{"compound": "YAl3N4", "space_group": "P3m1", "method": "DFT (PBEsol)", "volume [Å³ per atom]": 12}
{"compound": "C14 HfAl2", "space_group": "P63/mmc", "system": "biaxial ε∥ = +0.8%, (0001) plane", "method": "DFT (PBEsol)", "volume [Å³ per atom]": 17}
{"compound": "SnPbSi2Ge4", "space_group": "I-4", "method": "GFN1-xTB (tight binding)", "volume [Å³ per atom]": 26}
{"compound": "Pb2HfTiO6", "space_group": "I4mm", "system": "-1% biaxial strain in the (100) plane", "method": "PET-OMAD-S+D3(BJ) (machine-learned potential)", "volume [Å³ per atom]": 13}